Calculated properties

With PBEsol on HSE06 geometries, we obtain for a vanadium-on-In substitution in bixbyite In₂O₃ (charge 0, spin 1, on the In site with 6 O at a mean 2.19 Å, about C2 symmetry, nucleus: In with 6 O at 2.13 to 2.24 Å, 3.82 Å from the atom with the most spin, mean of 2 alike) a quadrupolar coupling constant C_Q of ¹¹⁵In of 146 MHz and an integrated spin magnetization in the atom's Voronoi volume of 0.003 electrons.

With r2SCAN on HSE06 geometries, we obtain for a Zn–vacancy defect pair (ZnGa–VO) in InGaZnO₄ (P2/m, no. 10) (Ga and Zn ordered in rows, charge 0, spin 1/2, on the O site with 2 Ga and 2 Zn at a mean 1.99 Å, about Cs symmetry, nucleus: In with 6 O at 2.16 to 2.21 Å, 4.86 Å from the atom with the most spin, mean of 2 alike) (remark: this charge is never the stable one) a quadrupolar coupling constant C_Q of ¹¹⁵In of 145 MHz and an integrated spin magnetization in the atom's Voronoi volume of 0.003 electrons.